DFT results

Calculations on CaLaGaTiO6(010) surface (Pc) (on: anion) with r2SCAN+U yield a ΔE_H* (anion site) of 0.02 eV.
Calculations on the (010) surface of LiMnVO4 (Cmcm) with r2SCAN+U yield a ΔE_H* (anion site) of 0.04 eV.
With DFT-r2SCAN, we obtain for YVO3(121) surface (Pnma) a ΔE_H* (anion site) of 0.01 eV.
With DFT-r2SCAN, we obtain for Ba2BiScO6(100) surface (Fm-3m) a ΔE_H* (anion site) of -1.70 eV.